First-principles data

Calculations on a (001) slab of Ca6Pt5Au (#71) (7.3 Å film) with HSE06 (remark: doubtful) yield an electronic density of states near the Fermi level (within about 0.2 eV) of 0.221 states/eV per atom.

Calculations on a (10-10) slab of WNi3 (#194) (8.7 Å film) with r2SCAN+rVV10 yield an electronic density of states near the Fermi level (within about 0.2 eV) of 0.716 states/eV per atom.

Calculations on the (110) surface of Zr4TiIn5 (P4/mmm) (8.7 Å film) with r2SCAN yield an electronic density of states near the Fermi level (within about 0.2 eV) of 0.971 states/eV per atom.

Calculations on a thin (100)-oriented layer of TiNi2Al5 (about 8 Å thick (on the ordered crystal's own axes), with Ru for the outermost Al) with PBEsol yield an electronic density of states near the Fermi level (within about 0.2 eV) of 0.989 states/eV per atom.

Calculations on CuClI (#2) with PBEsol+D3(BJ) yield an electronic density of states near the Fermi level (within about 0.2 eV) of 0.565 states/eV per atom.

With PBEsol, we obtain for a (110) slab of L21 ErAg2In (4.9 Å film) an electronic density of states near the Fermi level (within about 0.2 eV) of 2.187 states/eV per atom, a spin polarization near EF of -79.14 % and a highest spin moment of any atom of 2.350 μB.

With mBEEF, we obtain for the (010) surface of Mg4La2PtCu (Amm2) (10.8 Å film) an electronic density of states near the Fermi level (within about 0.2 eV) of 0.688 states/eV per atom.

Calculations on body-centered cubic tantalum with LDA yield an electronic density of states near the Fermi level (within about 0.2 eV) of 1.386 states/eV per atom and a mean carrier speed at the Fermi energy of 5.894 10⁵ m/s.

With r2SCAN, we obtain for a (10-10) slab of tantalum arsenide (TaAs) (#194) (11.6 Å film) an electronic density of states near the Fermi level (within about 0.2 eV) of 0.565 states/eV per atom.

Calculations on a (110) slab of PdCuZnAl (#99) (8.6 Å film) with TASK yield an electronic density of states near the Fermi level (within about 0.2 eV) of 0.296 states/eV per atom.

With PBEsol, we obtain for a (001) slab of Ag2In (#141) (12.6 Å film) an electronic density of states near the Fermi level (within about 0.2 eV) of 0.366 states/eV per atom.

With r2SCAN-L, we obtain for the (10-10) surface of Hf3Zr3GaBi2 (P-62m) (19.7 Å film) an electronic density of states near the Fermi level (within about 0.2 eV) of 0.765 states/eV per atom.

With r2SCAN, we obtain for a (100) slab of Zr4NiCu (#97) (6.5 Å film) an electronic density of states near the Fermi level (within about 0.2 eV) of 1.117 states/eV per atom.

With optB88-vdW, we obtain for Zr3Au2Zn4 (C2/m) an electronic density of states near the Fermi level (within about 0.2 eV) of 0.653 states/eV per atom.

With LDA, we obtain for a (101) slab of Zr5Ru4Cu (#123) (12.6 Å film) an electronic density of states near the Fermi level (within about 0.2 eV) of 0.665 states/eV per atom.

Calculations on a (110) slab of NiCu2Zn3 (#123) (7.5 Å film) with LDA (remark: doubtful) yield an electronic density of states near the Fermi level (within about 0.2 eV) of 0.438 states/eV per atom.

With HSE06, we obtain for a (101) slab of ordered LaGa0.8Al0.2 (#123) (14.6 Å film) an electronic density of states near the Fermi level (within about 0.2 eV) of 0.478 states/eV per atom.

Calculations on an ultrathin sheet of Hf4NbS10 (#12) (1 layer) with r2SCAN+D3(BJ) yield an electronic density of states near the Fermi level (within about 0.2 eV) of 0.308 states/eV per atom.

With HSE06, we obtain for a (001) slab of LaCoGe2 (#63) (12.6 Å film) an electronic density of states near the Fermi level (within about 0.2 eV) of 0.420 states/eV per atom.

Calculations on a (0001) slab of Ir3Al4 (#166) (20.2 Å film) with r2SCAN yield an electronic density of states near the Fermi level (within about 0.2 eV) of 0.418 states/eV per atom.

Calculations on a (010) slab of HfWTi2O8 (#65) (10.0 Å film) with PBEsol yield an electronic density of states near the Fermi level (within about 0.2 eV) of 0.640 states/eV per atom.

With LDA, we obtain for a (11-20) slab of chromium aluminum carbide (Cr2AlC) (#166) (4.2 Å film) an electronic density of states near the Fermi level (within about 0.2 eV) of 0.951 states/eV per atom, a spin polarization near EF of 15.97 % and a highest spin moment of any atom of 2.715 μB.

With HSE06, we obtain for a (11-20) slab of Pd2AgCuIn (#160) (4.3 Å film) an electronic density of states near the Fermi level (within about 0.2 eV) of 0.391 states/eV per atom.

With rev-vdW-DF2, we obtain for the (10-11) surface of hcp Al (P63/mmc) (19.6 Å film) an electronic density of states near the Fermi level (within about 0.2 eV) of 0.404 states/eV per atom.